Simulation summary

formula; symmetry; case; theory; remark; substitutional energy [eV]
cubic Ga7Ni3; Im-3m, cubic; Fe atom occupying a Ni lattice site, substitution level 1/12; MACE-MPA-0 (machine-learned potential); -; 0.76
orthorhombic Ba2Ga4Pd3Pt; C222, orthorhombic; Li atom occupying a Ga lattice site (site 2 of 3), substitution level 1/12; r2SCAN meta-GGA; -; 0.30
PdIn; Pm-3m; Fe substituting for Pd, 1 in 16; DFT (PBEsol); -; 1.67
trigonal MgS3Zn2; P31m, trigonal; P atom occupying a S lattice site (next to 4 Zn), substitution level 1/18; r2SCAN meta-GGA; -; 2.73
orthorhombic CSiV3; Cmcm, orthorhombic; P atom occupying a C lattice site, substitution level 1/6; DFT (PBEsol); -; 1.64
monoclinic Al4W; Cm, monoclinic; Sn atom occupying an Al lattice site (site 2 of 7), substitution level 1/24; optB88-vdW; doubtful: it includes the strain energy of another functional's geometry; 1.21
cubic Cu4PdSb; F-43m, cubic; Co atom occupying a Cu lattice site, substitution level 1/16; r2SCAN+rVV10; doubtful: it includes the strain energy of another functional's geometry; 0.63
chalcopyrite CuInTe2; -; Ni atom occupying a Cu lattice site, substitution level 1/10; DFT-LDA; doubtful: it includes the strain energy of another functional's geometry; 0.58
monoclinic As3Ga3In2Sb2; Cm, monoclinic; Te atom occupying an As lattice site (site 1 of 3), substitution level 1/9; DFT (PBEsol); doubtful; 0.13
orthorhombic H2ILiSe; Pmma, orthorhombic; Cl atom occupying a Se lattice site, substitution level 1/8; MACE-MPA-0+D3(BJ) (machine-learned potential); -; 0.60
rhombohedral AtLaS; R-3m, rhombohedral; Cl atom occupying a S lattice site, substitution level 1/8; DFT-LDA; doubtful: it includes the strain energy of another functional's geometry; 0.54
D022 Al3Nb; I4/mmm, tetragonal; As atom occupying a Nb lattice site, substitution level 1/9; PET-OMAD-S (machine-learned potential); -; 3.03